First-principles data

CH2OH adsorbed on Mo(321) precovered with 2.7 CH2CHCH2 per nm² (1.11 nm² cell) was studied in rev-vdW-DF2, where its d(C_ads–Mo_surf), shortest equals 2.25 angstrom, its d(O_ads–Mo_surf), shortest equals 2.16 angstrom, its d(C–H) in the adsorbate equals 1.10 angstrom, its d(C–O) in the adsorbate equals 1.52 angstrom and its d(O–H) in the adsorbate equals 0.98 angstrom.